product complex of the gas-phase protolysis Hf(N(CH3)2)4 + (CH3)2NNH2 → Hf(CH3N(CH3)NH)(N(CH3)2)3 + HN(CH3)2, 2S+1 = 1 by ωB97X-D3(BJ) => Hf-N distance (bond that the reaction breaks) 2.51 Å, Hf-N Mayer bond order (bond that the reaction breaks) 0.29, H-N distance (bond that the reaction breaks) 3.15 Å, H-N Mayer bond order (bond that the reaction breaks) 0.00, Hf-N distance (bond that the reaction forms) 2.09 Å, Hf-N Mayer bond order (bond that the reaction forms) 1.12
Hf(N(CH₃)₂)4(g) + HCOOH(g) → Hf(N(CH₃)₂)3(HCOO)(g) + HN(CH₃)₂(g) by ωB97X-D3(BJ) => Hf-N distance (reacting bond in the first reactant) 2.05 Å, Hf-N Mayer bond order (reacting bond in the first reactant) 1.04, Hirshfeld charge on the Hf in the first reactant 0.70 e, H-O distance (reacting bond in the second reactant) 0.97 Å, H-O Mayer bond order (reacting bond in the second reactant) 0.95
product complex of the gas-phase ligand exchange Hf(N(CH3)2)4 + Al(CH3)3 → Hf(N(CH3)2)3(CH3) + Al(N(CH3)2)(CH3)2, 2S+1 = 1 by ωB97X-D3(BJ) => Hf-N distance (bond that the reaction breaks) 2.37 Å, Hf-N Mayer bond order (bond that the reaction breaks) 0.45, Al-C distance (bond that the reaction breaks) 4.62 Å, Al-C Mayer bond order (bond that the reaction breaks) 0.00, Hf-C distance (bond that the reaction forms) 2.26 Å, Hf-C Mayer bond order (bond that the reaction forms) 1.08
gas-phase reaction of HfI₄ with Al(N(CH₃)₂)3 giving Hf(N(CH₃)₂)I3 and Al(N(CH₃)₂)2I by ligand exchange by ωB97X-D3(BJ) => Hf-N distance (new bond in the first product) 1.97 Å, Hf-N Mayer bond order (new bond in the first product) 1.24, Hirshfeld charge on the Hf in the first product 0.48 e, Al-I distance (new bond in the second product) 2.46 Å, Al-I Mayer bond order (new bond in the second product) 1.13, Hirshfeld charge on the Al in the second product 0.52 e